{"compound": "WSi₂ (tungsten disilicide)", "system": "(3 3 2̄) facet, C11b structure, unreconstructed, vicinal to (110), third lowest-energy edge termination in PBEsol at midway chemical potentials, whose least coordinated atom is W with 5 neighbours, with 1 fewer Si atom per period than the crystal and its terraces would have", "method": "LDA on rescaled PBEsol geometries", "remark": "not checked against measurements", "surface formation energy (chemical potentials midway between the pure elements' limits) [J/m^2]": 3.12}
{"compound": "amorphous SiO2 with 4.1 OH per nm²", "system": "reaction O-H* + Ru(EtCp)2 → O-Ru(EtCp)* + EtCpH (Ru(EtCp)2 = bis(ethylcyclopentadienyl)ruthenium) at a full inhibitor layer of 2,2,6,6-tetramethyl-3,5-heptanedione (enol) (bound by Hthd + OH* → C11H19O2* + H2O; 1.4 per nm²), less one molecule per cell,, 1.45 nm² cell", "method": "rev-vdW-DF2//r2SCAN+rVV10", "remark": "not checked against measurements; one patch of a glass that a learned potential made; the slab has a lower form", "transition-state energy relative to the separated reactants [eV]": 0.73, "activation barrier from the adsorbed state [eV]": 1.66, "energy of the adsorbed products relative to the separated reactants [eV]": -0.18, "E(separated products) − E(separated reactants) [eV]": 1.83}
{"compound": "non-crystalline In–Ga–Zn oxide with [In]:[Ga]:[Zn] = 10:1:1", "system": "Zn atom (bonded to 4 O at 1.93 to 2.01 Å), non-defective cell, melt-quench realization 4", "method": "r2SCAN meta-GGA", "remark": "such values missed their lab check; a learned potential made the glass", "⁶⁷Zn quadrupolar coupling constant C_Q [MHz]": 25.8, "quadrupolar asymmetry parameter ηQ": 0.52}
{"compound": "clean NiSi(010) surface (indexed in Pnma with b as the shortest axis)", "system": "O atom (in C2H3O; bonded to C, and to Si of the surface) of reacted acetic acid (split into C2H3O (on Ni and Si) and OH (on Si)), areal coverage of 0.89 per square nanometer", "method": "r2SCAN ΔSCF on r2SCAN+rVV10 geometries", "remark": "not checked against measurements; the thin slab distorts; the surface is metastable, as it has a lower form; other products may be lower", "O 1s BE shift (after adding the work function of the surface without adsorbates, reference: O attached to C in AcOH vapor) [eV]": -2.18, "initial-state part of BE(O 1s) + Φ(adsorbate-free surface) − BE(1s of C-bonded O in AcOH gas) [eV]": 1.49, "core-hole screening part of the O 1s CLS relative to O bonded to C in an isolated AcOH molecule, with the pre-adsorption surface work function added to the binding energy [eV]": -3.67}
{"compound": "AlN", "space_group": "P63mc", "system": "ordered alloy with C on 1 of 8 N sites, wurtzite structure, neutral Al8N7C cell of symmetry Cm, in tension along [0001], other stresses relaxed", "method": "r2SCAN meta-GGA", "remark": "the cell distorts with no load, and only one orientation of that was followed; past the peak, where the crystal may have given way", "volumetric strain at a tensile strain of 3.4% [%]": 1.4}
{"compound": "hydroxylated β-Ga₂O₃(010) (5.8 terminal and 5.8 bridging OH/nm²) after adsorption of 4.4 HCl/nm²", "system": "surface area of 1.37 nm² per cell", "method": "HSE06//r2SCAN+rVV10", "vacuum potential energy step change from the unmodified surface, relative to the deep-slab potential [eV]": 1.20}
{"compound": "c-boron arsenide", "system": "fluorine substitutional on arsenic (F_As), -1 charge state, spin 1/2, F relaxed off-center", "method": "r2SCAN meta-GGA", "minimum fluorine–boron separation within the combined coordination environment of F and its starting site [Å]": 1.39, "radial force constant for the shortest F–B contact (counting B atoms neighbouring F or its unrelaxed site) [eV/Å²]": 23.6, "d(F–B) for the 2nd–4th closest B neighboring F or its starting site [Å]": 2.65, "stretching constant k(F–B) for the 2nd–4th nearest B among atoms neighboring F or its starting site [eV/Å²]": 1.0}
{"compound": "the reaction NH2NH* → NHNH* + H* on Ru(0001) precovered with 11.8 O per nm²", "system": "1.02 nm² cell", "method": "harmonic transition-state theory on RPBE//rev-vdW-DF2", "log₁₀ of the forward rate constant kf (s⁻¹) at 200 °C": -2.8, "log₁₀ of the forward rate constant kf (s⁻¹) at 300 °C": 0.0, "log₁₀ of the forward rate constant kf (s⁻¹) at 400 °C": 2.0, "log10 of the reverse rate constant in s⁻¹ at 300 °C, per site at unit coverages": 7.1}
{"compound": "the 180° domain wall on (10-10) in wurtzite BeO", "system": "the zigzag inversion boundary IDB*", "method": "r2SCAN+rVV10", "remark": "not checked against measurements", "domain wall formation energy per unit area [mJ/m²]": 229.8, "domain-wall migration barrier per unit area [mJ/m²]": 511.4, "lattice depinning field of the domain wall moving as a whole, 0 K [MV/cm]": 34, "polarization change from one side of the DW to the other [μC/cm2]": 248.6}
{"compound": "SiO₂ (amorphous, Si:OH = 6:1, model formula Si₃₆O₇₅H₆)", "system": "one HF molecule, diffusion bottleneck of a single cell, in an Si9O9 ring, centered 2.14 Å from the closest atom of the guest-free glass, closest contact d(H–O) = 1.54 Å", "method": "r2SCAN+rVV10", "remark": "the glass is a bond-switching model", "length of the jump through the saddle point [Å]": 2.9, "Δr_max of the glass atoms (initial to final state of the jump) [Å]": 1.8, "ETS − E(shallower site) for that single hop at coarser settings [eV]": 0.24, "Em of that single hop from its lower-energy site (coarser settings) [eV]": 0.66}
{"compound": "amorphous In-Ga-Zn oxide (In:Ga:Zn = 3:1:1)", "system": "In atom (with a share of the trapped electrons; neighbours O at 2.06, 2.24 and 2.25 Å; nearest metal In at 2.89 Å; 4.09 Å from the defect) at interstitial H (charge -1; as a hydroxyl; nearest metals Zn at 2.3 Å, Zn at 2.5 Å, In at 2.5 Å, In at 2.8 Å and Ga at 3.0 Å)", "method": "r2SCAN meta-GGA", "remark": "not checked against measurements; a learned potential made the glass; metals trap two of the electrons, and in HSE06 such forms are almost never as stable as charge +1; includes a lasting rearrangement of the glass; without the cell's charged background, about 0.2 eV higher per unit of positive charge; with the core hole its sign may differ", "initial-state chemical shift of the In 1s binding energy from its mean in the defect-free film [eV]": 0.17, "ΔEB(In 1s, initial state) with respect to the same site in the defect-free cell [eV]": -0.29}
{"compound": "the reaction Mo(EtCp)2* + O* → Mo(cyclo[C(CH2CH2)CHCHCHCH])(EtCp)* + OH* on Mo(110)", "method": "harmonic transition-state theory on r2SCAN+rVV10//rev-vdW-DF2", "remark": "the same calculation in rev-vdW-DF2 missed its lab check on barriers", "log10 of the forward rate constant in site⁻¹ s⁻¹ at 200 °C and unit coverages": -2.8, "log10 of the forward rate constant in site⁻¹ s⁻¹ at 300 °C and unit coverages": -0.2, "log10 of the forward rate constant in site⁻¹ s⁻¹ at 400 °C and unit coverages": 1.7, "log10 of the reverse rate constant in s⁻¹ at 300 °C, per site at unit coverages": 5.4}
{"compound": "bare TiN(100)", "system": "C atom (in C9H24HfN3; bonded to 2 H, N and C; one of 3 alike) of the adsorbed product of the step Hf(NEtMe)4 → Hf(NEtMe)3* + NEtMe*, coverage 0.86 per nm²", "method": "r2SCAN ΔSCF on r2SCAN+rVV10 geometries", "remark": "not checked against measurements; the product may have lower forms", "initial-state part of the C 1s shift (relative to C bonded to 2 H, N and C in gaseous Hf(NEtMe)4, after adding the adsorbate-free surface's work function) [eV]": 0.82}
{"compound": "wurtzite AlN with B on 8.33% of the cation sites", "system": "(0001) film at -2% biaxial strain, one quasi-random Al44B4N48 cell, single domain", "method": "r2SCAN+rVV10", "remark": "not checked against measurements", "elastic stiffness constant C11 [GPa]": 468, "elastic stiffness constant C12 [GPa]": 177, "elastic stiffness constant C13 [GPa]": 116, "elastic stiffness constant C33 [GPa]": 448, "elastic stiffness constant C44 [GPa]": 120}
{"compound": "solid Co(C9H15O2)3 (C9H15O2 has SMILES CCCCC(C(C)=O)=C(C)[O-])", "system": "P1̄ phase, molecular solid, 2 formula units in each primitive cell", "method": "rev-vdW-DF2", "remark": "this method missed its lab check on differences between like compounds; this functional's sublimation energies depend on the pseudopotentials", "ΔE_sub (static, no vibrations) [kJ mol⁻¹]": 204.9, "enthalpy of sublimation at 298 K [kJ mol⁻¹]": 200.4, "ΔE (crystal → unrelaxed gas-phase molecules) [kJ mol⁻¹]": 221.3, "energy of the gas-phase optimised molecule relative to the isolated molecule in its crystal conformation [kJ mol⁻¹]": -16.4}
{"compound": "Nb on Mo's site beside a vacancy of Te in free-standing monolayer 2H-MoTe2", "method": "r2SCAN+rVV10", "remark": "not checked against measurements", "formation energy when neutral (from bcc Nb, bcc Mo and solid Te) [eV]": 1.88}
{"compound": "the gas-phase dissociative electron attachment e⁻ + RhF2(OH) → RhF2⁻ + OH", "method": "ωB97M-V//ωB97X-D3(BJ)", "remark": "not checked against measurements", "0 K thermochemical limit for the reaction [eV]": -0.69}
{"compound": "L21 ScNi₂In", "method": "DFT (PBEsol)", "lattice parameter a [Å]": 6.1838}
{"compound": "amorphous In-Ga-Zn oxide (In:Ga:Zn = 4:2:3)", "system": "O atom (bonded to 1 In and 2 Ga; 3.14 Å from the defect) at interstitial H (charge -1; as a hydroxyl; nearest metals Ga at 2.3 Å, Zn at 2.5 Å, Zn at 2.5 Å, Zn at 2.5 Å and Ga at 2.6 Å)", "method": "r2SCAN meta-GGA", "remark": "such values missed their lab check; a learned potential made the glass; it may ionize in a larger cell; metals trap two of the electrons, and in HSE06 such forms are almost never as stable as charge +1", "¹⁷O C_Q [MHz]": -4.22, "quadrupolar asymmetry parameter ηQ": 0.60}
{"compound": "antipolar Pbca phase of HfO₂ with 3.12% cation-site Ta and 1.56% anion-site N substitution", "system": "zero pressure, one Hf₃₁TaO₆₃N SQS", "method": "HSE06 on r2SCAN+rVV10 geometries", "remark": "not checked against measurements", "energy of the highest filled state with respect to the polar Pca2_1 phase's, with the anions as the alignment reference [eV]": -0.21, "E_CBM − E_CBM(polar Pca21 phase), aligned at the anions [eV]": -0.06}
{"compound": "low-density a-InGaZnO₄ (ρ = 5.24 g/cm³)", "system": "Ga atom (bonded to 4 O; 3.08 Å from the defect) at interstitial H (charge -1; as H on metal; nearest metals Zn at 1.6 Å, In at 2.0 Å, Ga at 2.9 Å, Ga at 3.1 Å and In at 3.3 Å)", "method": "LAK on r2SCAN geometries", "remark": "such values missed their lab check; a learned potential made the glass; usually not the lowest form at this charge", "C_Q(⁷¹Ga) [MHz]": 13.2}
{"compound": "H-terminated Si(001)-(2×1) except at the reaction site", "system": "reaction AsH2* + H* → AsH* + H2(g) (elimination from an adsorbed fragment; the group's H leaves with the other site's H) at the two atoms of one dimer (Ge-AsH2 and Ge-H), A = 2.36 nm² per surface cell", "method": "RPBE//r2SCAN+rVV10", "remark": "not checked against measurements; a spin crossing wasn't calculated", "barrier height [eV]": 1.60, "ΔE‡_overall, largest rise from any state to a subsequent one, desorption step included [eV]": 1.60}
{"compound": "Sc₄Ir₇Si₆", "space_group": "Im3̄m", "system": "DFT-r2SCAN optimised crystal structure", "method": "r2SCAN + spin-orbit coupling", "ρ₀λ figure of merit in the constant-mean-free-path approximation [×10⁻¹⁶ Ω m²]": 25.0}
{"compound": "one boron atom introduced into the amorphous Ta₂N structure", "system": "averaged over supercells, no ZPE correction", "method": "RPBE on rescaled r2SCAN geometries", "remark": "not checked against measurements; a learned potential made the glass", "solution energy at the most stable site (per atom, from α-rhombohedral B) [eV]": -1.37}